InNb₃Ru₄ [R3̄m]
functional: PBEsol
bulk modulus: 234 GPa

Ni₃PtTa₈ [Ibam]
functional: PET-OMat-S (machine-learned potential)
bulk modulus: 212 GPa